Simulation summary

With GGA-PBEsol, we obtain for MoPt2-type VNi2 (-1% biaxial strain in the (100) plane) (remark: doubtful: the average over energy may be far from the value at the Fermi level itself, and can even change the other way) a density of states within about 0.2 eV of the Fermi level of 0.868 states/eV per atom.
With r2SCAN meta-GGA, we obtain for rhombohedral Ca6MgTl [R-3m] a formation energy of -0.11 eV/atom.
Calculations on monoclinic InGaO3 [C2/m] with GGA-PBEsol (remark: doubtful) yield a hole mass (harmonic mean over directions) of 0.619 m_e.
With GGA-PBE, we obtain for rhombohedral Ca3SiGe5 [R3] (-1.6% biaxial strain in the (0001) plane) a strain normal to the (0001) plane of 1.375 %.
Calculations on spinel CdCr2Se4 (-1% uniaxial strain along [111]) with WC yield a magnetic moment of 0.86 μB/atom. Experimentally, unstrained CdCr2Se4 (spinel, Fd-3m) has a saturation moment per atom of 0.854 μB.
Calculations on monoclinic Co2InSn [P21] (at 4 GPa) with PET-OMat-S (machine-learned potential) yield a volume of 15.4 Å³/atom.
Calculations on monoclinic Zr2SnPtS8 [C2/m] (+1.2% biaxial strain in the (100) plane) with GGA-PBE yield a lattice constant a of 12.23 Å, a lattice constant b of 7.459 Å, a lattice constant c of 7.433 Å, a density of 4.425 g/cm³, a mean distance to the nearest neighbour of 2.490 Å and a shortest distance from Sn to its first shell of neighbours of 2.580 Å.
With r2SCAN meta-GGA, we obtain for InGa2AlSb4 [P1] (P1 order with 67% unlike pairs) a density of 5.220 g/cm³, a mean distance to the nearest neighbour of 2.681 Å, a lattice constant a of 8.849 Å, a lattice constant b of 9.876 Å and a lattice constant c of 9.890 Å.
Calculations on rhombohedral NiCu3 [R-3m] (-2% biaxial strain in the (0001) plane) with MEAM (force field) yield a volume of 11.2 Å³/atom.
Calculations on filled skutterudite LaRu4P12 (-1.6% biaxial strain in the (111) plane) with GGA-PBEsol yield a volume of 14.9 Å³/atom.
With GGA-PBE, we obtain for tetragonal Pb4SnS5 [I4/mmm] a formation energy of -0.53 eV/atom.
With GGA-PBE, we obtain for monoclinic HfZrTi2Si8 [Cm] a volume of 15.5 Å³/atom.